Calculated properties

Crystal	System	Functional	Remark	Result
HfF₄ (100) with one HfF₄ unit added	reaction Hf* + 4 F* + 2 NH3(g) → HfF4(NH3)2(g) at the added Hf atom (originally bonded to 6 F), 1.52 nm^2 surface supercell	HSE06-D3(BJ)//r²SCAN+rVV10	not checked against measurements	overall reaction energy, normalised to the number of atoms removed -0.21 eV
unpassivated clean InN(11-20) surface	reaction Ge (adatom) + In (top layer) → Ge (top layer) + In (adatom) (an adatom's exchange into the top layer), periodic surface cell, 1.40 nm²	HSE06-D3(BJ)//r²SCAN+rVV10	not checked against measurements	reaction barrier 0.78 eV; Ea,rev (from an intermediate) 2.27 eV